DFT (r2SCAN) run on Mg₆Pt₂In [Immm] finished: electronic density of states N(EF) with SO coupling = 0.41 per eV per atom
r²SCAN+rVV10 run on TlTe [I4/mcm] finished: electronic density of states N(EF) with SO coupling = 0.27 per eV per atom
DFT (r2SCAN) run on ScHfZr₂P₄ [P2/m] finished: electronic density of states N(EF) with SO coupling = 0.40 per eV per atom, cohesive energy Ec including the spin-orbit interaction = 5.88 eV per atom
DFT (r2SCAN) run on Ca₂Pt₂Ga₃Sn [Cm] finished: electronic density of states N(EF) with SO coupling = 0.33 per eV per atom
DFT (r2SCAN) run on La₂Au₃Zn₄Ge [P-4m2] finished: electronic density of states N(EF) with SO coupling = 0.60 per eV per atom
DFT (r2SCAN) run on CrPd₆Sn [P4/mmm] finished: electronic density of states N(EF) with SO coupling = 0.88 per eV per atom
DFT (r2SCAN) run on La₈PtZn₂ [C2/m] finished: electronic density of states N(EF) with SO coupling = 0.96 per eV per atom, cohesive energy Ec including the spin-orbit interaction = 3.88 eV per atom
DFT (r2SCAN) run on Ta5VMn4 [P4/mmm] finished: electronic density of states N(EF) with SO coupling = 0.42 per eV per atom, cohesive energy Ec including the spin-orbit interaction = 5.63 eV per atom
DFT (r2SCAN) run on ScTaNi₄Al₂ [P4/mmm] finished: electronic density of states N(EF) with SO coupling = 0.63 per eV per atom, cohesive energy Ec including the spin-orbit interaction = 5.19 eV per atom
DFT (r2SCAN) run on Ti₄PtC₂ [Cmcm] finished: electronic density of states N(EF) with SO coupling = 0.45 per eV per atom, cohesive energy Ec including the spin-orbit interaction = 6.47 eV per atom
DFT (r2SCAN) run on Y₂Pt₄ZnSn₃ [P-4m2] finished: electronic density of states N(EF) with SO coupling = 0.48 per eV per atom
DFT (r2SCAN) run on NiIrGe [Pnma] finished: electronic density of states N(EF) with SO coupling = 0.69 per eV per atom